{"formula": "Au1 Ge1 Zn1(110) slab", "sg": "F4̄3m", "case": "6.4-Å-thick slab", "xc": "optB88-vdW", "electron work function [eV]": 4.46}